DFT results

Compound  System  Functional  Remark  Result
amorphous In-Ga-Zn-O (In:Ga:Zn = 4:1:1)  In atom (bonded to 5 O at 2.08 to 2.22 Å), defect-free, melt-quenched sample 7  HSE06 on r²SCAN geometries  such values missed their lab check, which had only other elements; a learned potential made the glass  C_Q (e²qQ/h) of ¹¹⁵In -173 MHz
amorphous oxide of In and Ga in the atomic ratio 1:2  In atom (bonded to 6 O at 2.10 to 2.50 Å), defect-free, melt-quenched sample 6  r2SCAN meta-GGA  such values missed their lab check, which had only other elements; a learned potential made the glass  C_Q (e²qQ/h) of ¹¹⁵In 175 MHz; asymmetry ηQ of the quadrupole coupling tensor 0.39
amorphous oxide of In and Zn in the atomic ratio 1:5  In atom (bonded to 5 O; to 6 O without the defect; 2.39 Å from the defect) at an O vacancy holding one H (charge +1; as H on metal; the missing O was bonded to 2 In and 2 Zn; nearest metals Zn at 2.0 Å, In at 2.2 Å, Zn at 2.3 Å, In at 2.4 Å and In at 2.8 Å)  r2SCAN meta-GGA  such values missed their lab check, which had only other elements; a learned potential made the glass  C_Q (e²qQ/h) of ¹¹⁵In 159 MHz; asymmetry ηQ of the quadrupole coupling tensor 0.76
amorphous oxide of In and Ga in the atomic ratio 3:1  In atom (bonded to 5 O; to 7 O without the defect; 2.69 Å from the defect) at an O vacancy (charge +2; the missing O was bonded to 4 In; nearest metals In at 2.2 Å, In at 2.4 Å, In at 2.7 Å, In at 2.7 Å and In at 3.3 Å)  LAK on r²SCAN geometries  such values missed their lab check, which had only other elements; a learned potential made the glass; includes a lasting rearrangement of the glass  C_Q (e²qQ/h) of ¹¹⁵In 150 MHz
amorphous InGaZnO4 of low density (5.24 g/cm³)  In atom (with a share of the trapped electrons; neighbours O at 2.10, 2.19, 2.34 and 2.63 Å; nearest metal Zn at 2.86 Å; 2.0 Å from the defect) at an O vacancy with one H 3.1 Å away (charge -1; as H on metal; the missing O was bonded to 1 In, 2 Ga and 1 Zn; the metals nearest to the vacant site are Zn at 1.6 Å, In at 2.0 Å, Ga at 2.3 Å, In at 3.2 Å and Ga at 3.4 Å)  HSE06 on r²SCAN geometries  such values missed their lab check, which had only other elements; a learned potential made the glass; it may ionize in a larger cell; metals trap two of the electrons, and in HSE06 such forms are almost never as stable as charge +1; the sign means little, as η is near 1  C_Q (e²qQ/h) of ¹¹⁵In -324 MHz; asymmetry ηQ of the quadrupole coupling tensor 0.88
amorphous oxide of In and Zn in the atomic ratio 5:1  In atom (bonded to 6 O; 2.96 Å from the defect) at interstitial H (charge -1; as H on metal; nearest metals In at 1.8 Å, In at 1.9 Å, In at 3.0 Å, In at 3.5 Å and Zn at 3.6 Å)  LAK on r²SCAN geometries  such values missed their lab check, which had only other elements; a learned potential made the glass; usually not the lowest form at this charge  C_Q (e²qQ/h) of ¹¹⁵In -231 MHz
amorphous In-Ga-Zn-O (In:Ga:Zn = 3:2:1)  In atom (bonded to 6 O; 3.37 Å from the defect) at an O vacancy with one H 2.0 Å away (charge -1; as H on metal; the missing O was bonded to 3 In and 1 Ga; the metals nearest to the vacant site are Ga at 1.8 Å, In at 1.8 Å, In at 2.2 Å, In at 2.4 Å and Ga at 3.8 Å)  LAK on r²SCAN geometries  such values missed their lab check, which had only other elements; a learned potential made the glass; it may ionize in a larger cell; metals trap two of the electrons, and in HSE06 such forms are almost never as stable as charge +1; the sign means little, as η is near 1  C_Q (e²qQ/h) of ¹¹⁵In -134 MHz
amorphous oxide of In and Ga in the atomic ratio 2:1  In atom (bonded to 5 O; to 6 O without the defect; 2.60 Å from the defect) at an O vacancy (charge 0; the missing O was bonded to 4 In; nearest metals In at 1.6 Å, In at 2.2 Å, In at 2.2 Å, In at 2.6 Å and In at 3.6 Å)  HSE06 on r²SCAN geometries  such values missed their lab check, which had only other elements; a learned potential made the glass  C_Q (e²qQ/h) of ¹¹⁵In -268 MHz
amorphous In-Ga-Zn-O (In:Ga:Zn = 10:1:1)  In atom (bonded to 5 O at 2.03 to 2.30 Å), defect-free, melt-quenched sample 7  r2SCAN meta-GGA  such values missed their lab check, which had only other elements; a learned potential made the glass  C_Q (e²qQ/h) of ¹¹⁵In 294 MHz; asymmetry ηQ of the quadrupole coupling tensor 0.28
amorphous oxide of In and Zn in the atomic ratio 2:1  In atom (bonded to 5 O; to 6 O without the defect; 2.36 Å from the defect) at an O vacancy with one H 3.1 Å away (charge -1; as H on metal; the missing O was bonded to 3 In; the metals nearest to the vacant site are In at 1.5 Å, In at 2.1 Å, In at 2.4 Å, Zn at 2.4 Å and In at 3.6 Å)  HSE06 on r²SCAN geometries  such values missed their lab check, which had only other elements; a learned potential made the glass; it may ionize in a larger cell; metals trap two of the electrons, and in HSE06 such forms are almost never as stable as charge +1; includes a lasting rearrangement of the glass  C_Q (e²qQ/h) of ¹¹⁵In -396 MHz
amorphous In-Ga-Zn-O (In:Ga:Zn = 1:3:2)  In atom (bonded to 5 O; 3.36 Å from the defect) at interstitial H (charge +1; as a hydroxyl; nearest metals Ga at 2.4 Å, Ga at 2.5 Å, Ga at 2.5 Å, Zn at 2.6 Å and In at 3.1 Å)  HSE06 on r²SCAN geometries  such values missed their lab check, which had only other elements; a learned potential made the glass  C_Q (e²qQ/h) of ¹¹⁵In 306 MHz
amorphous In-Ga-Zn oxide (In:Ga:Zn = 5:1:6)  In atom (with a share of the trapped electrons; neighbours O at 2.15, 2.18, 2.20, 2.27 and 2.31 Å; nearest metal Zn at 2.62 Å; 2.53 Å from the defect) at interstitial H (charge -1; as a hydroxyl; nearest metals Ga at 2.4 Å, In at 2.5 Å, Ga at 2.5 Å, Zn at 2.6 Å and Zn at 2.6 Å)  HSE06 on r²SCAN geometries  such values missed their lab check, which had only other elements; a learned potential made the glass; it may ionize in a larger cell; metals trap two of the electrons, and in HSE06 such forms are almost never as stable as charge +1; includes a lasting rearrangement of the glass  C_Q (e²qQ/h) of ¹¹⁵In -176 MHz; asymmetry ηQ of the quadrupole coupling tensor 0.44
amorphous In-Ga-Zn-O (In:Ga:Zn = 3:1:1)  In atom (bonded to 5 O at 2.03 to 2.48 Å), defect-free, melt-quenched sample 5  HSE06 on r²SCAN geometries  such values missed their lab check, which had only other elements; a learned potential made the glass  C_Q (e²qQ/h) of ¹¹⁵In 286 MHz
amorphous In-Ga-Zn-O (In:Ga:Zn = 2:3:1)  In atom (bonded to 7 O; to 6 O without the defect; 3.79 Å from the defect) at interstitial H (charge -1; as H on metal; nearest metals In at 1.9 Å, In at 1.9 Å, In at 2.8 Å, Ga at 3.0 Å and Ga at 3.1 Å)  HSE06 on r²SCAN geometries  such values missed their lab check, which had only other elements; a learned potential made the glass; usually not the lowest form at this charge; includes a lasting rearrangement of the glass  C_Q (e²qQ/h) of ¹¹⁵In -101 MHz
amorphous In-Ga-Zn oxide (In:Ga:Zn = 2:1:3)  In atom (bonded to 6 O at 2.11 to 2.29 Å), defect-free, quenched sample 5  HSE06 on r²SCAN geometries  such values missed their lab check, which had only other elements; a learned potential made the glass  C_Q (e²qQ/h) of ¹¹⁵In -180 MHz
amorphous oxide of In and Ga in the atomic ratio 1:1  In atom (bonded to 6 O; to 5 O without the defect; 2.67 Å from the defect) at interstitial H (charge +1; as a hydroxyl; nearest metals Ga at 2.5 Å, In at 2.7 Å, In at 2.7 Å, Ga at 2.8 Å and In at 3.1 Å)  HSE06 on r²SCAN geometries  such values missed their lab check, which had only other elements; a learned potential made the glass  C_Q (e²qQ/h) of ¹¹⁵In 317 MHz
amorphous oxide of In and Zn in the atomic ratio 1:3  In atom (bonded to 6 O; to 5 O without the defect; 3.62 Å from the defect) at an O vacancy holding two H (charge +2; as one H on metal and a hydroxyl; the missing O was bonded to 3 In and 1 Zn; nearest metals Zn at 1.7 Å, In at 2.0 Å, In at 2.6 Å, In at 3.0 Å and In at 3.6 Å)  LAK on r²SCAN geometries  such values missed their lab check, which had only other elements; a learned potential made the glass  C_Q (e²qQ/h) of ¹¹⁵In -208 MHz
amorphous In-Ga-Zn oxide (In:Ga:Zn = 1:1:2)  In atom (bonded to 6 O; 2.90 Å from the defect) at an O vacancy holding two H (charge +2; as one H on metal and a hydroxyl; the missing O was bonded to 2 In and 2 Zn; nearest metals Zn at 1.9 Å, In at 2.2 Å, In at 2.5 Å, Zn at 2.6 Å and Ga at 3.3 Å)  r2SCAN meta-GGA  such values missed their lab check, which had only other elements; a learned potential made the glass  C_Q (e²qQ/h) of ¹¹⁵In 227 MHz; asymmetry ηQ of the quadrupole coupling tensor 0.40
amorphous In-Zn oxide (In:Zn = 1:1)  In atom (bonded to 6 O; 3.89 Å from the defect) at an O vacancy with one H 2.0 Å away (charge -1; as H on metal; the missing O was bonded to 1 In and 3 Zn; the metals nearest to the vacant site are In at 1.6 Å, Zn at 1.9 Å, Zn at 2.1 Å, Zn at 2.6 Å and Zn at 3.3 Å)  HSE06 on r²SCAN geometries  such values missed their lab check, which had only other elements; a learned potential made the glass; it may ionize in a larger cell; metals trap two of the electrons, and in HSE06 such forms are almost never as stable as charge +1  C_Q (e²qQ/h) of ¹¹⁵In 94 MHz
amorphous In2O3  In atom (bonded to 5 O; 3.28 Å from the defect) at two interstitial H from a split H2 (charge 0; as one H on metal and a hydroxyl; the metals nearest to either H are In at 1.7 Å, In at 2.7 Å, In at 2.8 Å, In at 2.9 Å and In at 3.2 Å)  LAK on r²SCAN geometries  such values missed their lab check, which had only other elements; a learned potential made the glass; includes a lasting rearrangement of the glass  C_Q (e²qQ/h) of ¹¹⁵In 144 MHz
amorphous In-Ga-Zn-O (In:Ga:Zn = 1:1:4)  In atom (bonded to 4 O; to 5 O without the defect; 2.54 Å from the defect) at an O vacancy holding one H (charge +1; as H on metal; the missing O was bonded to 1 In, 1 Ga and 2 Zn; nearest metals Ga at 1.8 Å, Zn at 2.0 Å, In at 2.5 Å, Zn at 2.6 Å and Ga at 3.2 Å)  LAK on r²SCAN geometries  such values missed their lab check, which had only other elements; a learned potential made the glass  C_Q (e²qQ/h) of ¹¹⁵In 263 MHz
amorphous In-Ga-Zn-O (In:Ga:Zn = 5:1:3)  In atom (bonded to 5 O; to 6 O without the defect; 2.39 Å from the defect) at an O vacancy holding one H (charge -1; as H on metal; the missing O was bonded to 2 In and 2 Zn; nearest metals Zn at 1.7 Å, Zn at 2.0 Å, In at 2.3 Å, In at 2.4 Å and Ga at 3.5 Å)  LAK on r²SCAN geometries  such values missed their lab check, which had only other elements; a learned potential made the glass; it may ionize in a larger cell; metals trap two of the electrons, and in HSE06 such forms are almost never as stable as charge +1; the sign means little, as η is near 1  C_Q (e²qQ/h) of ¹¹⁵In -169 MHz